At the ωB97M-V with measured sublimation enthalpies and rev-vdW-DF2's formation energy of the solid level, Mo(PF3)6(g) + 4 Si2Cl6(g) → MoSi2(s) + 6 SiCl4(g) + 6 PF3(g) (remark: this method missed its lab check) shows a ΔH_298K for the reaction of -0.01 eV.
According to PBEsol, one adsorbed Bi atom on the bare (110) surface of InP (remark: the same calculation in r2SCAN+rVV10 missed its lab check on barriers) has a lowest hopping diffusion barrier of 0.226 eV and a hopping barrier in the direction with the second-lowest diffusion barrier of 0.965 eV.
At the r2SCAN on r2SCAN+rVV10 geometries level, one H2O molecule in amorphous Y2Si2O7 (at one cell's bottleneck, centred 1.81 Å from the nearest atom of the undisturbed glass, closest contact H to O 1.35 Å) (remark: not checked against measurements; a learned potential made the glass; bonds of the glass change; for the intact gas, which may also react with the glass; the gas reacts beyond the saddle; a lower path may be missing) shows an energy barrier for permeation from the gas phase to the highest saddle point on the most favourable path through the glass of 2.02 eV and a migration energy E_m (deepest site to the peak of the lowest-barrier path across the glass) of 2.71 eV.
At the r2SCAN level, P on C's site next to Sc on Si's site in 4H-SiC in P63mc (in its lowest form at each charge) (remark: not checked against measurements) shows a relaxation volume in charge state +1 with the Fermi level at the valence band maximum of 19.9 Å3, a defect relaxation volume in charge state +1 at E_F = E_CBM of 20.2 Å3, a formation energy shift per percent of tensile biaxial (001) strain, q = +1, at E_F = E_V of -668 meV/%, a strain derivative of the defect formation energy for uniaxial stress along [100] (tensile strain positive), charge state +1, E_F at the VBM, minimum over defect orientations of -268 meV/% and an upper limit over orientations of the formation energy vs. tensile strain slope, uniaxial stress along [100], charge +1, Fermi energy at the valence band edge of -264 meV/%.
According to RPBE on r2SCAN geometries, Rh migration by the vacancy mechanism in Ti5Si3 in P63/mcm (on Ti's site, paired with a vacancy of Ti) (remark: not checked against measurements; activation energies built on it missed their lab check) has a migration barrier E_m (∥ [001]) of 2.59 eV, an upper bound on the migration barrier for three-dimensional diffusion of 3.11 eV and an energy of the highest solute–vacancy exchange transition state above the lowest-energy solute–vacancy pair of 2.53 eV.
According to r2SCAN+rVV10, rock salt ZnO with S on 4.17% of the anion sites (stress-free, Zn48O46S2 cell) (remark: not checked against measurements) has an a-axis lattice constant of 4.293 Å.
According to r2SCAN+rVV10, a vacuum-separated Hf0.5Zr0.5O2 (101) slab containing 6 cation planes and constructed from the tetragonal structure (space group P42/nmc) (indexed on a 3.6 × 3.6 × 5.2 Å cell, Hf and Zr in alternate planes, bare, 1 Ba for Hf and 1 O vacancy per 45 Å² cell, dopants in the outermost cation layer) (remark: this method missed its lab check; the doped film is only metastable; includes the doped film's leaving its phase with the dopants in the middle) has a Ba segregation energy relative to the film center, negative if favourable of -2.189 eV per Ba.
According to r2SCAN+rVV10//rev-vdW-DF2, BH2* on hfac-precovered Ir(211) (1.6 hfac/nm²) (1.82 nm² cell, hfac: hexafluoroacetylacetonate) (remark: the same calculation in rev-vdW-DF2 missed its lab check on clean surfaces; an adsorbed state may be short-lived; the clean surface's cell may differ in width) has a ΔE_ads relative to the clean surface (positive = weaker adsorption) of 0.34 eV.
According to detailed balance with unit sticking on r2SCAN+rVV10//rev-vdW-DF2, the cyclo[CH2CH2CH2CH2CH2] surface species on rhodium (100) (remark: the same calculation in rev-vdW-DF2 missed its lab check on binding energies) has a log10 k_des(200 °C) in s⁻¹ of 7.1, a log10 k_des(300 °C) in s⁻¹ of 8.7 and a log10 k_des(400 °C) in s⁻¹ of 9.7.
According to RPBE//r2SCAN+rVV10, the etch step *RuCl + *Cl → RuCl2(g) (the Ru is an adatom, and takes Cl from the terrace) on RuAl(110) with 4.0 Cl per nm² on the terrace (periodic surface cell, 1.00 nm² in area) (remark: not checked against measurements; its electronic state is in doubt; r2SCAN+rVV10's magnetism here may be an artefact; the open-shell product is less sure; the product is barely a minimum) has a product desorption energy of 2.90 eV.
At the ωB97M-V//r2SCAN+rVV10 level, the reaction Al* + 3 F* + 3 Hdmae(g) → Al(dmae)3(g) + 3 HF(g) (dmae = 2-dimethylaminoethoxide) at the added Al atom (originally bonded to 5 F) on α-AlF3(01-12) with one added AlF3 unit (1.92 nm² cell) (remark: r2SCAN+rVV10 missed its lab check on which materials etch) shows an overall energy of reaction per atom etched of 3.01 eV.
At the HSE06 on r2SCAN geometries level, a Ga atom (bonded to 5 O; 3.55 Å from the defect) at an O vacancy (charge 0; the missing O was bonded to 1 Ga and 2 Zn; nearest metals Ga at 1.5 Å, Zn at 1.6 Å, Zn at 2.5 Å, Ga at 3.2 Å and Ga at 3.5 Å) in amorphous Ga-Zn mixed oxide with a molar Ga-to-Zn ratio of 5:1 (remark: such values missed their lab check; a learned potential made the glass) shows a C_Q (e²qQ/h) of ⁷¹Ga of -8.8 MHz.
At the rev-vdW-DF2 level, the reaction Al(C2H5)2(Cp)* → Al(C2H5)2* + (Cp)* on Al/Cu-terminated η2-CuAl(001) (axes b < c < a) shows a stretched Al-C bond length in the TS geometry (bond breaking) of 2.62 Å, a magnitude of the TS imaginary frequency with the slab atoms held fixed of 60 cm-1, a net charge on the adsorbate at the saddle point (Bader partitioning) of -1.07 e and a ZPE difference between transition state and initial state of -0.01 eV.
According to PW6B95-D3(BJ)//ωB97X-D3(BJ), the exit-channel complex of the gas-phase WO2Cl2 + In(CH3)3 → WO2(CH3)Cl + In(CH3)2Cl ligand exchange (spin singlet) (remark: not checked against measurements) has a H(298 K) − ΣH(free reactants, 298 K) of -123.7 kJ mol⁻¹.
At the DD-r2SCAN level, Si on Ga's site next to a vacancy of As in zinc-blende GaAs in F-43m (in its lowest form at each charge) shows a lowest principal value of the force dipole tensor at defect charge q = 0 (positive when it dilates the crystal) of -17.7 eV, an intermediate eigenvalue of the elastic dipole tensor in charge state 0 (positive for lattice expansion) of -6.6 eV and a largest principal value of the elastic dipole tensor in charge state 0 (positive for lattice expansion) of 1.0 eV.
At the RPBE ΔSCF on r2SCAN+rVV10 geometries level, a surface Co atom (bonded to 9 Co, and to Ti of the adsorbate; 0.1 Å below the adsorbate-free surface's top heavy atom; one of 2 alike) beside the adsorbed product of the step TiCl3* → TiCl2* + Cl* (earlier: TiCl4 dissociates at its bond to Cl) on bare Co(0001) (coverage 1.19 per nm²) (remark: its lab check passed, but had no case like this; the product may have lower forms; about the mean of a spin-split line) shows a cobalt 2p3/2 core-electron binding energy shift (ΔCEBE) from the same level in the substrate of 0.08 eV.
According to r2SCAN ΔSCF on r2SCAN+rVV10 geometries, a C atom (in C2H6N; bonded to 3 H and N; one of 4 alike) of the adsorbed product of the step Ti(NMe2)3* → Ti(NMe2)2* + NMe2* (earlier: Ti(NMe2)4 dissociates at its bond to NMe2) on clean Cu(111) surface (at a coverage of 1.14/nm²) (remark: not checked against measurements; the product may have lower forms) has a core-level C 1s binding-energy shift (relative to C bonded to 3 H and N in gaseous Ti(NMe2)4, a mean over 8 such atoms, after adding the adsorbate-free surface's work function) of -0.80 eV, an initial-state part of the C 1s shift (relative to C bonded to 3 H and N in gaseous Ti(NMe2)4, a mean over 8 such atoms, after adding the adsorbate-free surface's work function) of 1.40 eV and a final-state (screening) part of the C 1s shift (relative to C bonded to 3 H and N in gaseous Ti(NMe2)4, a mean over 8 such atoms, after adding the adsorbate-free surface's work function) of -2.20 eV.
According to HISS, the B_{Si}-V_{Si} associate in zinc blende SiGe (alloy with ordered site occupancy, spin-only moment 1 μ_B at charge state 0, 2 μ_B at charge state -1) (remark: the spin is unsure) has a configuration coordinate displacement ΔQ for the 0/-1 transition of 2.18 amu^½ Å and a maximum atomic displacement between charge states 0 and -1 of 0.12 Å.
According to rev-vdW-DF2//r2SCAN+rVV10, the reaction In(OCH3)* + F* + CH3OH(g) → In(OCH3)2* + HF(g) at a top In atom (originally bonded to 3 O and 3 F) on fluorine-terminated bixbyite-type In2O3(111) with a F surface density of 3.4 nm⁻² (periodic surface cell, 1.78 nm² in area) (remark: not checked against measurements) has a ΔE of ligand uptake of 0.08 eV.
According to r2SCAN+rVV10, a single Zr adatom at an A step (with a square microfacet) of Ni(111) has a ΔE(terrace → step foot) of -1.130 eV.
At the HSE06 level, a regular Si-Si bond with added NH near the interface of Si4O5N2 on Si(001) (in the amorphous Si4O5N2, 0.1 Å away from interface 2) (remark: one site in one model; a lower state of another sort isn't counted; a lower structure may be missing; the passivant doesn't stay bonded at the defect; the defect moves or rebonds away from this site; not checked against measurements) shows a NH binding energy (positive = bound) vs. the free radical, charge state 0 before and after of 4.70 eV, a binding energy of NH (positive for bound) referenced to the free NH radical, E_F at the valence-band maximum of Si of 4.70 eV, a binding energy (positive if bound) relative to a free NH radical, Fermi level at mid-gap of Si of 4.70 eV and a binding energy (positive if bound) relative to a free NH radical, Fermi level at the CBM of Si of 4.70 eV.
According to ωB97M-V/SMD//B3LYP-D4, the second intermediate in the aqueous cleavage of the Si-O bond of Si(OH)3-OH by H3PO4 (2 further explicit waters, etchant at 1 mol/L, associative path; at this point: adduct) has a WBI of the Si–O bond to the leaving group of 0.31, a charge of the central Si in Knizia's intrinsic atomic orbital scheme of 1.90 e and an intrinsic atomic orbital (IAO) charge of the departing oxygen of -0.70 e.
According to HSE06-D3(BJ)//r2SCAN+rVV10, the reaction O-H* + Ti(C5Me5)(OMe)3 → O-Ti(C5Me5)(OMe)2* + MeOH (first ligand exchange) on hydroxylated anatase TiO2(001), with 4.7 terminal OH per nm² (1.28 nm² cell) (remark: r2SCAN+rVV10 missed its lab check on barriers; a lower path may exist) has an energy barrier measured from the adsorbed state of 0.54 eV, an E_TS relative to separated reactants of -1.00 eV, a reverse activation energy from the adsorbed products of 0.14 eV and a max(E_j − E_i) over all states i and later states j of the reaction path, including the desorbed state of 0.83 eV.
According to binary-encounter-Bethe (BEB) theory on G0W0 levels//ωB97X-D3(BJ), gaseous In(OMe)2 (name: dimethoxoindium) (remark: this method missed its lab check) has a peak electron-impact total ionization cross section (TICS) of 14.6 Å².
According to r2SCAN molecular dynamics, one impact of a neutral 25 eV Cl atom on Si(100)-2×1 fully covered by Br-Si-Si-Br dimers (polar angle 0°, aim 0.1 Å from highest Si, trajectory clearing Br at 2.1 Å above the top by 0.77 Å and Si at the top by 0.10 Å, T_slab = 0 K, depth origin at the host's highest atom, positive downward) (remark: one trajectory, not a mean) has a ΔPE at 31.7 fs of 2.88 eV, a ΔPE at 40.2 fs of 1.87 eV, a ΔPE at 66.3 fs of 3.10 eV, a ΔPE at 96 fs of 8.25 eV, a ΔPE at 110.3 fs of 10.25 eV and a ΔPE at 139.1 fs of 10.78 eV.
According to r2SCAN with HSE06 band edges, interstitial Pt in zinc-blende AlP in F-43m (remark: a lower state may be missing; spin-orbit coupling matters here, and is left out; less sure for a partly filled d or f shell) has a trap level E_t − E_v (+/0) of 0.63 eV and a trap depth E_c − E_t (+/0) of 1.65 eV.
According to LAK on r2SCAN geometries, an O atom (bonded to 1 In and 2 Ga; 2.66 Å from the defect) at an O vacancy holding one H (charge +1; as H on metal; the missing O was bonded to 1 In, 1 Ga and 2 Zn; nearest metals In at 2.0 Å, Zn at 2.1 Å, Zn at 2.3 Å, Ga at 2.5 Å and In at 3.6 Å) in amorphous InGaZnO_x (In/Ga/Zn molar ratio 3/2/1) (remark: such values missed their lab check; a learned potential made the glass; includes a lasting rearrangement of the glass; the sign means little, as η is near 1) has an oxygen-17 quadrupolar coupling C_Q of -4.69 MHz.
At the HSE06 ΔSCF on r2SCAN geometries level, an In atom (with a share of the trapped electrons; neighbours O at 2.17, 2.21, 2.23, 2.34 and 2.37 Å; nearest metal Ga at 3.08 Å; 1.86 Å from the defect) at an O vacancy (charge 0; the missing O was bonded to 2 In and 1 Ga; nearest metals Ga at 1.5 Å, In at 1.9 Å, In at 2.4 Å, In at 3.2 Å and Ga at 3.3 Å) in amorphous In-Ga mixed oxide with a molar In-to-Ga ratio of 2:1 (remark: not checked against measurements; a learned potential made the glass) shows an E_B(In 3d) − ⟨E_B(In 3d, defect-free film)⟩ of -0.55 eV.
At the HISS level, the Y_{Hf}-V_{O} associate in baddeleyite-type HfO2 (on O bonded to 3 Hf at 2.08 Å on average, magnetization 0 μB per cell at charge -1 and 1 μB per cell at charge -2) (remark: the pair isn't bound at some charges; from an extrapolated curve; such barriers missed their lab check, and real ones can be far lower) shows a nonradiative electron capture barrier in the Marcus approximation, charge state -1 before capture of 0.11 eV.
At the rev-vdW-DF2 level, P at the Mo(110)/bilayer graphene coincidence interface (1 solute atom/1.12 nm², supercell matching 16:22 surface cells, rotation θ = 6.2°, ε(graphene) = -0.1%, -2.6%) (remark: the same calculation in r2SCAN missed its lab check; an idealized interface, with no sites tried inside the graphene) shows a ΔW_sep per solute atom (Rice-Wang), solute on the Mo fracture surface, negative for embrittlement of -0.47 eV.
According to r2SCAN on HSE06 geometries, the Ru_{Al} defect in wurtzite AlN (charge -2, spin 3/2, about C3v symmetry, nucleus: Ru with 4 N at 2.16 to 2.21 Å, part of the defect and with the most spin) (remark: not checked against measurements) has a ¹⁰¹Ru nuclear quadrupole coupling constant e²qQ/h of 10.9 MHz.
At the HSE06 level, Ta3B4 in Immm, #71 (remark: not checked against measurements) shows a spin-summed Fermi surface area of 28.4 Å⁻², a Fermi velocity averaged over the Fermi surface of 9.02 ×10⁵ m/s and a Fermi-level DOS per atom of 0.214 states/(eV atom).